Calculated properties

slab of hexagonal wurtzite Al<sub>0.67</sub>Sc<sub>0.33</sub>N(0001) in contact on both sides with the B-terminated surface of short-circuited TiB<sub>2</sub>(0001) electrodes, 8 cation planes thick, ordered alloy with zigzag chains of the rarer cation, AlB2-type TiB2 strained to fit the film, abrupt single-domain model, at the interface that the polarization points toward / r2SCAN+rVV10 (remark: not checked against measurements; the electrode is strained by up to 6.8%; an electrode reconstructed) / areal density of contacts from the film's Sc to the electrode's Ti: 3.6 per nm² / shortest length of contacts from the film's Sc to the electrode's Ti: 3.73 Å / mean length of contacts from the film's Sc to the electrode's Ti: 3.73 Å
(0001)-oriented wurtzite Al<sub>0.67</sub>Sc<sub>0.33</sub>N between short-circuited titanium-terminated TiN(111) electrodes, 8 cation planes thick, ordered alloy with zigzag chains of the rarer cation, at +2% biaxial strain, rock-salt TiN strained to fit the film, abrupt single-domain model, at the interface that the polarization points toward / r2SCAN+rVV10 (remark: not checked against measurements) / areal density of contacts from the film's Sc to the electrode's Ti: 24.3 per nm² / shortest length of contacts from the film's Sc to the electrode's Ti: 2.77 Å / mean length of contacts from the film's Sc to the electrode's Ti: 3.71 Å / areal density of contacts from the film's Al to the electrode's Ti: 20.9 per nm² / shortest length of contacts from the film's Al to the electrode's Ti: 2.98 Å / mean length of contacts from the film's Al to the electrode's Ti: 3.00 Å